Computed values

DFT-r2SCAN gives the (010) surface of Mg2SnGeN4 (space group Pmn21, no. 31) a specific surface energy of 1.4 J m-2. DFT-r2SCAN gives the (111) surface of LiAu3 (space group Pm-3m) a specific surface energy of 0.9 J m-2. DFT-r2SCAN predicts that the (312) surface of Hf3CuSi3 (space group C2/m, no. 12) has a specific surface energy of 2.0 J m-2. DFT-r2SCAN predicts that the (131) surface of Sr2Ge3 (space group Cmcm, no. 63) has a specific surface energy of 0.5 J m-2. DFT-r2SCAN predicts that the (010) surface of Sc3NbP2 (space group Pmc21) has a specific surface energy of 1.2 J m-2. DFT-r2SCAN gives the (114) surface of MnPt2 (space group I41/amd, no. 141) a specific surface energy of 1.9 J m-2. DFT-r2SCAN gives the (031) surface of Pd5In3 (space group Pbam, no. 55) a specific surface energy of 1.2 J m-2. r2SCAN+rVV10 predicts that the (100) surface of galena (lead sulphide) (space group Fm-3m, no. 225) has a specific surface energy of 0.4 J m-2. r2SCAN+rVV10 predicts that the (51-2) surface of AgZnGaTe3 (space group Cm) has a specific surface energy of 0.4 J m-2. DFT-r2SCAN gives the (0001) surface of Ni2Bi3 (space group R-3c, no. 167) (spin-unpolarized) a specific surface energy of 0.2 J m-2. r2SCAN+rVV10 gives the (011) surface of As2S5 (arsenic(V) sulfide) (space group Fdd2, no. 43) (remark: may be polar) a specific surface energy of 0.1 J m-2. r2SCAN+rVV10 gives the (10-2) surface of SnSiTe2 (space group Pm) a specific surface energy of 0.3 J m-2. r2SCAN+rVV10 predicts that the (100) surface of Ba2In2Se5 (space group Pbca, no. 61) has a specific surface energy of 0.5 J m-2. DFT-r2SCAN gives the (021) surface of C-type AlP3O9 (space group Cc) (remark: may be polar) a specific surface energy of 1.2 J m-2. DFT-r2SCAN gives the (221) surface of FeSi-type osmium monosilicide (remark: may be polar) a specific surface energy of 2.5 J m-2. DFT-r2SCAN predicts that the (11-20) surface of Ba3SrZn2W2O12 (space group R3m, no. 160) has a specific surface energy of 1.0 J m-2. r2SCAN+rVV10 predicts that the (110) surface of PdGe2 (space group Pnnm, no. 58) has a specific surface energy of 1.1 J m-2. DFT-r2SCAN predicts that the (112) surface of Cd6In (space group P4/mmm) has a specific surface energy of 0.4 J m-2. r2SCAN+rVV10 gives the (10-10) surface of Sc7P3 (space group P63mc, no. 186) a specific surface energy of 1.5 J m-2. r2SCAN+rVV10 predicts that the (11-20) surface of Ga4Se3S (space group P63mc) has a specific surface energy of 0.8 J m-2. DFT-r2SCAN gives the (2-1-12) surface of TlBaIO6 (space group P312, no. 149) a specific surface energy of 0.9 J m-2. r2SCAN+rVV10 gives the (210) surface of gamma-elemental nitrogen a specific surface energy of 0.1 J m-2. r2SCAN+rVV10 predicts that the (100) surface of As4S4 (arsenic(II) sulfide) (space group C2/c, no. 15) has a specific surface energy of 0.2 J m-2. DFT-r2SCAN gives the (130) surface of CsYZnTe3 (space group Cmcm) a specific surface energy of 0.3 J m-2.